PBEsol on r²SCAN geometries predicts that the recoil ejection of HfF from the surface of hydroxylated monoclinic HfO2(001), with 7.6 bridging OH per nm², then modified (added HF: 0.9 per nm²) (kick along the outward normal to the group HfF as a whole, which has 6 Hf-O bonds to the surface and whose Hf lies 1.90 Å below the highest atom, 1.06 nm² cell at 0 K) (remark: not checked against measurements) has a frozen-atom removal energy (to take neutral HfF far away with every atom frozen) of 20.34 eV.